With HSE06, we obtain for a neutral Al-on-In antisite in La6In2Al (P31m) (27-atom cell) a near-Fermi-level density of states (DOS, window half-width ≈ 0.4 eV) of 0.950 states/eV per atom. Calculations on inverse Heusler CoFe2Ge with PBEsol+DMFT yield a largest screened d-shell local moment in the paramagnetic phase of 2.490 μ_B and a max. instantaneous d moment of 2.706 μ_B. With HSE06, we obtain for Ga2Ti5ZrC2 (Amm2) a near-Fermi-level density of states (DOS, window half-width ≈ 0.4 eV) of 0.461 states/eV per atom and a formation energy referenced to the Cmcm phases of Ti3GaC and Zr3GaC of 16.18 meV atom⁻¹. With PET-OMAD-S (machine-learned potential), we obtain for Ta4Mo3Ir (Pmmm) a G_Hill of 86.75 GPa, an E_VRH of 231.6 GPa, a Voigt-Reuss-Hill Poisson ratio ν_VRH of 0.335, a longitudinal wave velocity of the polycrystalline aggregate of 4.758 km/s, a polycrystalline shear wave velocity of 2.370 km/s and a Debye temperature Θ_D from the average sound velocity of 313.0 K. With PBEsol+DMFT, we obtain for a neutral missing Ba atom (V(Ba)) (site 1 of 2) in Ru2Ba3LiO9 (P-3m1) (supercell size: 30 atoms) a largest screened d-shell local moment in the paramagnetic phase of 1.217 μ_B and a max. instantaneous d moment of 2.005 μ_B. Calculations on the (110) facet of half-Heusler PdMgSb (F-43m) (15.5-Å-thick slab) with r²SCAN yield a theoretical band-gap energy of 0.0 eV. With HSE06, we obtain for a neutral N vacancy (site 4 of 5) in InGa4N5 (Cm) (30-atom cell, from the pure elements) (remark: doubtful: it includes the strain energy of another functional's geometry) a ΔE_f of 2.8 eV. With PBEsol, we obtain for In2YNaI6 (R3) a lattice constant a of 8.283 angstrom and a length of lattice vector c of 20.74 angstrom. With WC, we obtain for the (001) facet of ZnAuFe (P4/nmm) (9.5-Å-thick slab) a near-Fermi-level density of states (DOS, window half-width ≈ 0.2 eV) of 0.621 states/eV per atom, a spin polarisation in the vicinity of the Fermi level of -43.54 % and a highest spin magnetic moment among all atomic sites of 2.337 μ_B. With HSE12, we obtain for Re replacing vanadium (Re(V)) in L12 Co3V (substitution level 1/8) a near-Fermi-level density of states (DOS, window half-width ≈ 0.4 eV) of 0.416 states/eV per atom. Calculations on a neutral As-on-Cu antisite (4-fold site) in Ba2MgCu3As4 (P-4m2) (30-atom cell) with r²SCAN yield a near-Fermi-level density of states (DOS, window half-width ≈ 0.4 eV) of 0.234 states/eV per atom. With LDA, we obtain for P replacing S (P(S)) in Mo2SSe2Te (P-6m2) (25% P-doped) (remark: doubtful) a net μ_spin per cell of 0.007 μ_B and a highest spin magnetic moment among all atomic sites of 0.001 μ_B.